First-principles data

tetragonal TaTi$_3$C$_2$N$_2$ (#123), on the lattice of HfTi3C2N2 by rev-vdW-DF2 => density of states N(E) averaged over approximately E$_F$ ± 0.2 eV 0.376 states/eV per atom
tetragonal Mo$_2$VRh (#123) by DFT (PBEsol) => density of states N(E) averaged over approximately E$_F$ ± 0.2 eV 1.048 states/eV per atom, Fermi velocity averaged over the Fermi surface 3.041 10⁵ m/s, modulus of rigidity (Hill average) 69.89 GPa, Young's modulus E in the Hill approximation 192.5 GPa, elastic constant C$_{11}$ 334.4 GPa, elastic constant C$_{12}$ 225.2 GPa
rhombohedral NiZrF$_6$ (#148) by DFT (PBEsol) => net magnetization 0.25 μ_B/atom
orthorhombic Zn$_3$Se$_2$Te (#44), -1.5% biaxial strain in the (001) plane by r2SCAN meta-GGA => mean atomic volume 24.3 Å3/atom
cubic BaSr$_3$O$_4$ (#221), -2% biaxial strain in the (001) plane by HSE06 hybrid DFT => computed direct gap E$_g$,dir 3.703 eV, total energy per atom referenced to zero strain 8.745 meV per atom, avg. in-plane stress (+ = tension) -4.040 GPa
trigonal Ga$_4$N$_3$P (#156) by r2SCAN meta-GGA => formation energy per atom -0.40 eV/atom
monoclinic Ca$_5$VO$_6$ (#12) by AM05 (remark: not the ground state) => net magnetization 0.25 μ_B/atom
rhombohedral GaAl$_3$As$_3$Sb (#160) by r2SCAN meta-GGA => direction-averaged hole mass m$_h$ (harmonic mean) 0.204 m_0, ω$_{max}$(Γ) of the simulation cell 377.8 1/cm